Formula  Case  Functional  Remark  Principal ²⁷Al hyperfine value (smallest in size) [MHz]  Principal ²⁷Al hyperfine value (middle in size) [MHz]  Principal ²⁷Al hyperfine value (largest in size) [MHz]
sapphire (Al2O3)  fluorine on the oxygen site adjacent to hafnium on the aluminum site (FO–HfAl), charge -1, spin 1/2, about C1 symmetry, nucleus: Al with 5 O at 1.89 to 2.05 Å, 3.05 Å from the atom with the most spin  HSE  the isotropic part lacks core polarization  -94.0  -97.2  -104
aluminum nitride AlN  carbon on the nitrogen site adjacent to hafnium on the aluminum site (CN–HfAl), charge -1, spin 1/2, about Cs symmetry, nucleus: Al with 1 C at 1.90 Å and 3 N at 1.90 to 1.91 Å, 3.22 Å from the atom with the most spin  HSE  the isotropic part lacks core polarization  27.2  27.3  29.9